Calculated properties

formula & space group & case & functional & remark & result \\
\hline
platinum (Pt) & No. 225 & Heᵢ diffusion & PBEsol + harmonic transition-state theory on rescaled r²SCAN geometries and vibrations & not checked against measurements; run without spin, though r2SCAN would give the crystal moments; in at least one functional the barrier is too small to resolve; rough, as the barrier is comparable to kT; most of the impurity would be trapped at vacancies, so a measured diffusivity would be lower & log₁₀ D (D in m²/s) at 100 °C -7.0; log₁₀ D (D in m²/s) at 400 °C -6.9; log₁₀ D (D in m²/s) at 800 °C -6.9; activation energy for diffusion from the Arrhenius slope at 400 °C 0.01 eV; log10 D0 (D0 in m²/s, T = 400 °C) -6.9 \\
the reaction 2 Ni(iPr-amd)2(g) + 7 AlI3(g) + 13/2 H2(g) → Ni2Al3(s) + 4 Al(iPr-amd)I2(g) + 13 HI(g) & - & iPr-amd: N,N'-diisopropylacetamidinate & optB88-vdW//rev-vdW-DF2 & this method missed its lab check, putting depositions too far uphill & ΔE_elec of reaction -0.31 eV; Gibbs free energy of reaction at 200 °C and 1 bar partial pressure of each gas -1.46 eV; Gibbs free energy of reaction at 300 °C and 1 bar partial pressure of each gas -1.66 eV; Gibbs free energy of reaction at 400 °C and 1 bar partial pressure of each gas -1.87 eV \\
amorphous phase of In-Ga-Zn-O with 1:3:2 cation stoichiometry & - & Ga atom (with a share of the trapped electrons; neighbours O at 1.87, 1.92 and 1.93 Å; nearest metal Ga at 2.50 Å; 1.6 Å from the defect) at an O vacancy with one H 2.2 Å away (charge -1; as H on metal; the missing O was bonded to 3 Ga; the metals nearest to the vacant site are Ga at 1.6 Å, Ga at 1.6 Å, Ga at 2.5 Å, Ga at 3.2 Å and Ga at 3.3 Å) & LAK ΔSCF on r²SCAN geometries & not checked against measurements; a learned potential made the glass; metals trap two of the electrons, and in HSE06 such forms are almost never as stable as charge +1; without the cell's charged background, about 0.2 eV higher per unit of positive charge & core-electron binding energy shift ΔCEBE of Ga 2p from the Ga mean in the defect-free film 0.04 eV \\
gaseous OsBr4 & - & name: osmium tetrabromide & binary-encounter-Bethe (BEB) theory on G0W0 levels//ωB97X-D3(BJ) & not checked against measurements; a ground state's spin is unsure & total ionisation cross section σ_ion for 70 eV electrons 23.2 Å²; total ionisation cross section σ_ion for 100 eV electrons 21.8 Å²; total ionisation cross section σ_ion for 200 eV electrons 16.4 Å²; total ionisation cross section σ_ion for 500 eV electrons 9.30 Å²; total ionisation cross section σ_ion for 1000 eV electrons 5.55 Å² \\
ZnO(0001) (wurtzite, hydroxylated, 5.6 bridging OH/nm²) & - & Ga atom (in C4H12GaN2; bonded to 2 N, and to 2 O of the surface) of the adsorbed product of the step O-H* + Ga(NMe2)3 → O-Ga(NMe2)2* + HNMe2, 0.92 nm⁻² coverage & HSE06 ΔSCF on r²SCAN+rVV10 geometries & not checked against measurements; the slab has an unscreened polarization field; the product may have lower forms & core-level Ga 2p3/2 binding-energy shift (relative to Ga bonded to 3 N in gaseous Ga(NMe2)3) -3.06 eV \\
molybdenum disilicide (MoSi₂) & No. 139 & Cdᵢ diffusion & optB86b-vdW on r²SCAN geometries & not checked against measurements; a lower, disordered structure isn't counted & migration barrier within the (001) plane 1.06 eV; upper limit on the migration energy for diffusion in all three dimensions 3.21 eV \\
vacuum-separated Hf₀.₅Zr₀.₅O₂ (1̄11) slab containing 5 cation layers and constructed from the monoclinic structure (space group P21/c) & - & Hf and Zr ordered in alternating planes, 4 × (O → 2 F) per face per 44 Å² surface cell & r²SCAN+rVV10 & not checked against measurements & absolute electrostatic potential energy difference between the vacuum regions on either side of the slab 0.03 eV; IE shift vs. bare film (from bulk Ev, avg. of both faces) 2.38 eV \\
α-cristobalite SiO₂(101) surface with 4.9 single silanol groups per nm² & - & band of the O-H stretch of OH bonded to Si (one mode per cell) at the reacting site after the step O-SiMe3* + AlCl3 → O-AlCl2* + SiMe3Cl (earlier: SiMe3(NMe2) binds at O-H and loses NMe2 as HNMe2), A_cell = 1.6 nm² & rev-vdW-DF2 & such values missed their lab check in r2SCAN+rVV10; the product may have lower forms & harmonic frequency ω 3657 cm^-1 \\
ruthenium aluminide (RuAl) & No. 221 & Re diffusion via vacancies, Re on an Ru site next to an Ru vacancy, the lowest-energy complex having Re shifted to Al's site, μ limits set by elemental references or spontaneous vacancies, other phases excluded & PBEsol on r²SCAN geometries & the same calculation in r2SCAN missed its lab check; an upper bound; diffusion in real samples may be far faster & Ru-rich activation energy for diffusion via equilibrium vacancies 4.06 eV; Al-rich activation energy for diffusion via equilibrium vacancies 2.80 eV \\
amorphous In-Ga-Zn oxide (In:Ga:Zn = 3:2:1) & - & O atom (bonded to 4 In; 2.77 Å from the defect) at interstitial H (charge -1; as a hydroxyl; nearest metals In at 2.6 Å, Ga at 2.6 Å, In at 2.6 Å, In at 2.6 Å and Ga at 2.9 Å) & DFT-r2SCAN & such values missed their lab check; a learned potential made the glass; it may ionize in a larger cell; metals trap two of the electrons, and in HSE06 such forms are almost never as stable as charge +1 & C_Q(¹⁷O) 1.34 MHz; quadrupolar asymmetry 0.36 \\
the reaction (CH3)3CNH2* → (CH3)3CNH* + H* on Mo(110) precovered with 1.8 CH2CHCHCH2 per nm² & - & 1.12 nm² cell & optB88-vdW//rev-vdW-DF2 & the same calculation in rev-vdW-DF2 missed its lab check on clean surfaces' barriers; the layer has a lower arrangement that the search missed & Ea from the adsorbed reactant 0.69 eV; transition-state energy relative to that on the clean surface, both referenced to the gas phase 0.10 eV \\
breaking of the Si-N bond by OH⁻(aq) in SiN_x modeled as the cluster SiF₃-NHSiH₃ & - & cluster-continuum, 1 added explicit waters, etchant at 1 M, addition–elimination via an adduct & ωB97M-V/C-PCM//B3LYP-D4 & this method missed its lab check; with so few waters the barrier may be far off; ωB97M-V's Si-N barriers are far below those from measured etch rates & Gibbs free energy barrier at 25 °C (largest rise from the reactants or any preceding minimum) 79.5 kJ/mol; log10 of the reaction rate per bond in 1/s from the Eyring equation at 25 °C with 1 M etchant -1.1 \\
O vacancy with added Cl near the interface of amorphous HfO₂ on monolayer MoS₂ & - & 1.1 Å into the a-HfO₂ from interface 1 & HSE06+D3(BJ) & one site in one model & total spin magnetization in charge state +1 0.00 Bohr magnetons; nearest-neighbor distance of the Cl atom, to Hf, charge state +1 2.488 angstrom; q_IAO(Cl), charge state +1 -0.26 e \\
SiO2 on Si0.75Ge0.25(001) strained to Si & - & Si dangling bond (backed by two Si and one Ge, a centre of the Pb family) with added F near the interface, 0.9 Å into the Si0.75Ge0.25 from interface 1 & DFT-HSE06 & one site in one model; shallow levels aren't counted; a lower structure may be missing & lowest-energy charge state over the entire Si₀.₇₅Ge₀.₂₅ bandgap 0.00 e \\
amorphous Ga-Zn-O with Ga:Zn = 1:5 & - & Zn atom (bonded to 4 O; 3.98 Å from the defect) at an O vacancy (charge 0; the missing O was bonded to 4 Zn; nearest metals Zn at 1.5 Å, Zn at 1.5 Å, Zn at 1.9 Å, Zn at 2.4 Å and Zn at 3.4 Å) & DFT-r2SCAN & not checked against measurements; a learned potential made the glass; with the core hole its sign may differ & initial-state Zn 1s core-level shift (CLS) from the mean Zn binding energy in the defect-free film 0.23 eV; initial-state ΔBE(Zn 1s) vs. the same atom without the defect -0.06 eV \\
TaCl₅ adsorbate on Al-terminated Al₃Ta(110) bearing 7.2 Cl atoms nm⁻² & - & lateral cell area: 1.4 nm² & r²SCAN+rVV10//rev-vdW-DF2 & the same calculation in rev-vdW-DF2 missed its lab check on clean surfaces; the surface itself rearranges; the layer rearranges into a lower form than its reference; may include a further rebuilding of the surface; it binds differently on the clean surface & change in adsorption energy relative to the clean surface (positive = weaker binding) 1.87 eV \\
diamond cubic Si & Fd-3m & Al on Si's site next to B on Si's site, net spin 1 μB at charge -1 and 0 μB at charge -2 & DD-r²SCAN & the pair isn't bound at some charges; from an extrapolated curve; such values missed their lab check & lattice relaxation energy in charge state -1, starting from the relaxed structure of charge state -2 0.11 eV; Huang–Rhys factor S for relaxation in charge state -1 from the geometry of charge state -2 3.4 \\
amorphous phase of In-Ga-Zn-O with 1:1:2 cation stoichiometry & - & Ga atom (with a share of the trapped electrons; neighbours O at 1.86, 1.89 and 1.94 Å; nearest metal Ga at 2.48 Å; 1.39 Å from the defect) at an O vacancy with one H 2.1 Å away (charge -1; as H on metal; the missing O was bonded to 2 Ga and 1 Zn; the metals nearest to the vacant site are Ga at 1.4 Å, Ga at 1.4 Å, Zn at 2.1 Å, In at 3.1 Å and Zn at 3.1 Å) & LAK ΔSCF on r²SCAN geometries & not checked against measurements; a learned potential made the glass; metals trap two of the electrons, and in HSE06 such forms are almost never as stable as charge +1; without the cell's charged background, about 0.2 eV higher per unit of positive charge & core-electron binding energy shift ΔCEBE of Ga 2p from the Ga mean in the defect-free film -0.65 eV \\
CaTiO₃ in the perovskite structure with 6 Sr and 6 Zr substituting for Ca and Ti, respectively, per 8 f.u. & - & one SQS realization, zero-stress geometry, s.g. P1 & r²SCAN+rVV10 & not checked against measurements & fractional contribution of oxygen to the valence band edge 0.95; fraction of Ti character at the bottom of the conduction band 0.70; fraction of Zr character at the bottom of the conduction band 0.17; fraction of O character at the bottom of the conduction band 0.09 \\
bilayer of GaSe-type Ga2SSe (Se-Ga-Ga-S from the bottom) on SnS2 midway between AbC AccA and AbC BaaB stacking & - & stacking notation starts at the bottom, capitals mark anions, common in-plane lattice imposed on the layers & r²SCAN+rVV10 & not checked against measurements & energy relative to AbC AccA stacking 16.92 meV per unit cell; vdW gap d_vdW (atomic plane to atomic plane) 3.319 angstrom; dipole potential step (upper vacuum relative to lower vacuum) -180.1 mV \\
bixbyite indium(III) oxide & No. 206 & vacancy on the In sublattice next to a Ga-on-In substitution, lowest-energy configuration for each charge state & DFT-HSE06 & not checked against measurements & Ω_rel at q = 0 -5.4 Å^3 \\
uncovered (111) face of rhodium & - & Si atom (bonded to 2 C and 2 Cl) of intact adsorbed SiMe2Cl2, 1.01 nm⁻² coverage & r²SCAN+rVV10 & at best metastable, as a reacted form is lower & distance from Si to its nearest bonded C neighbour 1.84 angstrom; longest Si–C bond length 1.85 angstrom; bonded Si–Cl distance 2.08 angstrom; z coordinate relative to the highest non-hydrogen atom of the slab without adsorbate 3.6 angstrom \\
AbbA BccB-stacked parallel GaS bilayer & - & +2% in-plane biaxial strain, sites labeled bottom to top, uppercase for anions and lowercase for cations & rev-vdW-DF2 with spin-orbit coupling & not checked against measurements & average electrostatic potential at the top-layer atoms relative to the bottom-layer atoms -11.2 mV \\
free-standing 2H-WSe₂ monolayer with Si at the W site & - & - & DFT-HSE06 & a charge is only barely stable; such values missed their lab check & (−1/−2) double acceptor level above the valence band 1.97 eV; (−1/−2) double acceptor level below the conduction band 0.11 eV; Fermi-level position of the -1/-2 charge-state transition, with the vacuum level as zero -3.51 eV \\
wurtzite AlN & P63mc & Ge on Al's site next to Hf on Al's site, charge -1, spin 1/2, about Cs symmetry, nucleus: Al with 4 N at 1.86 to 1.90 Å, 3.33 Å from the atom with the most spin, mean of 2 alike & PBEsol on HSE06 geometries & the isotropic part lacks core polarization & isotropic hyperfine parameter a for ²⁷Al 27.1 MHz; axial part b of the aluminum-27 hyperfine interaction (A∥ = A_iso + 2b) 1.46 MHz \\
interstitial H in amorphous SnO2 & - & 156-atom sample no. 4 & DFT-HSE06 & a learned potential made the glass; the activation energy is too high, to judge by measurements on In-Ga-Zn oxides & migration energy for long-range transport measured from the global-minimum site, charge state +1 1.18 eV \\
HfO₂ in the tetragonal P42/nmc phase with 6.25% barium and 12.5% tantalum substitution on the cation sublattice & - & 0 GPa, Hf₂₆Ta₄Ba₂O₆₄ quasirandom supercell, single configuration & r²SCAN+rVV10 & the tetragonal cell is distorted, and is tetragonal only on average & effective CN of O 3.1; mean bond length at O sites 2.112 angstrom \\
polar orthorhombic (Pca21) ZrO2 with Eu on 12.5% of the cation sites and compensating vacancies on 3.12% of the O sites & - & stress-free, one quasi-random Zr28Eu4O62 cell, single domain, axis 1 the long one and 3 along the polarization as counted from fluorite & DFT-r2SCAN & not checked against measurements; a more distorted form of the stress-free polar phase is lower & C44 68 GPa; C55 62 GPa; C66 93 GPa \\
a-Si₃N₄ with 4.3 NH₂/nm² and 4.3 NH/nm² & - & etch step (*N)2(*NH)SiF + HF(g) + H2O(g) → (*N)(*NH)SiF2 + *NH + H2O(g) (HF breaking the Si-N back bond (to *N), with H2O as the proton's relay), 1.16 nm² slab cell, reaction at the Si with starting bonds of 1.61 Å to F and 1.70, 1.78 and 1.82 Å to N, of which the 1.78 Å one is cleaved & r²SCAN+rVV10 & not checked against measurements; one patch of a glass that a learned potential made; one site of one small amorphous model; the surface is metastable, as it has a lower form & coadsorption energy E_coads of both reactant molecules (negative = bound) -1.66 eV \\
the reactant complex of the gas-phase insertion Ta(CH3)3Cl2 + GeH2 → Ta(GeH2Cl)(CH3)3Cl & - & singlet & r²SCAN-D4//ωB97X-D3(BJ) & not checked against measurements & relative enthalpy at 298 K (vs. separated reactants) -115.3 kJ/mol \\
shorted Ir(110)/t-Hf₀.₅Zr₀.₅O₂(100) (P42/nmc)/Ir(110) capacitor & - & 8 cation planes thick, ordered alloy, clamped to the polar phase's lattice, pseudocubic indices, fourfold axis in the plane along the polar phase's long axis, fcc Ir strained to fit the film, abrupt single-domain model & RPBE on r²SCAN+rVV10 geometries & not checked against measurements & relative energy E_rel (reference: same electrode/film/electrode stack with a polar film) 31 meV per formula unit; part of the energy relative to the polar capacitor that comes from the two interfaces and the field -0.31 J/m2 \\
3C-silicon carbide & No. 216 & C-on-Si antisite next to an Al-on-Si substitution, lowest-energy configuration for each charge state & DFT-HSE06 & not checked against measurements & thermodynamic transition level ε(+1/0) relative to the valence band maximum at a hydrostatic volumetric strain of +1.5% 0.080 eV; CTL (+1/0) from the valence band edge at +1% strain, [110] uniaxial loading, most favourable orientation 0.023 eV \\